{"formula": "tetragonal Nb8Ta", "sg": "I4/mmm", "case": "dilute-limit Pt incorporation", "xc": "r2SCAN meta-GGA", "ΔH_sol(Pt) [eV]": -2.05, "Pt solution enthalpy at saturation [eV]": -0.04, "V(cell with one Pt solute) − V(pristine cell) [Å^3]": -4.8}
{"formula": "Ta3AlC", "sg": "Cmcm", "case": "dilute Pt solute", "xc": "r2SCAN meta-GGA", "ΔH_sol(Pt) [eV]": -0.99, "Pt solution enthalpy at saturation [eV]": 1.46, "V(cell with one Pt solute) − V(pristine cell) [Å^3]": 1.3}
{"formula": "monoclinic C2TaTi2", "sg": "C2/c", "case": "dilute-limit Pt incorporation", "xc": "r2SCAN meta-GGA", "ΔH_sol(Pt) [eV]": 1.86, "Pt solution enthalpy at saturation [eV]": 3.83, "V(cell with one Pt solute) − V(pristine cell) [Å^3]": -2.7}
{"formula": "cubic Co3NiSi8", "sg": "Pm-3m", "case": "dilute-limit Pt incorporation", "xc": "r2SCAN meta-GGA", "ΔH_sol(Pt) [eV]": -1.34, "Pt solution enthalpy at saturation [eV]": 0.07, "V(cell with one Pt solute) − V(pristine cell) [Å^3]": 8.5}
{"formula": "A15 Nb3Si", "case": "dilute-limit Pt incorporation", "xc": "r2SCAN meta-GGA", "ΔH_sol(Pt) [eV]": -2.44, "Pt solution enthalpy at saturation [eV]": -0.43, "V(cell with one Pt solute) − V(pristine cell) [Å^3]": 3.3}
{"formula": "rhombohedral C2NbTa", "sg": "R-3m", "case": "dilute-limit Pt incorporation", "xc": "r2SCAN meta-GGA", "ΔH_sol(Pt) [eV]": 3.24, "Pt solution enthalpy at saturation [eV]": 3.89, "V(cell with one Pt solute) − V(pristine cell) [Å^3]": 15.0}
{"formula": "Ti4AlC3", "sg": "P63/mmc", "case": "dilute Pt solute", "xc": "r2SCAN meta-GGA", "ΔH_sol(Pt) [eV]": -0.76, "Pt solution enthalpy at saturation [eV]": 1.37, "V(cell with one Pt solute) − V(pristine cell) [Å^3]": -1.8}
{"formula": "Zr3C2", "sg": "R-3m", "case": "dilute Pt solute", "xc": "r2SCAN meta-GGA", "ΔH_sol(Pt) [eV]": 0.10, "Pt solution enthalpy at saturation [eV]": 2.51, "V(cell with one Pt solute) − V(pristine cell) [Å^3]": 17.1}
{"formula": "orthorhombic GeSi3Ti2", "sg": "Pmmn", "case": "dilute-limit Pt incorporation", "xc": "r2SCAN meta-GGA", "ΔH_sol(Pt) [eV]": -1.17, "Pt solution enthalpy at saturation [eV]": 0.45, "V(cell with one Pt solute) − V(pristine cell) [Å^3]": 1.3}